DFT results

## InGaZnO₄ in the amorphous state, Zn atom (bonded to 4 O; 3.98 Å from the defect) at an O vacancy holding one H (charge +1; as H on metal; the missing O was bonded to 1 In, 1 Ga and 2 Zn; nearest metals Ga at 2.0 Å, Zn at 2.2 Å, Zn at 2.4 Å, In at 3.0 Å and Ga at 3.1 Å)
HSE06 on r²SCAN geometries results
remark: such values missed their lab check; a learned potential made the glass
quadrupole coupling C_Q of ⁶⁷Zn: 16.7 MHz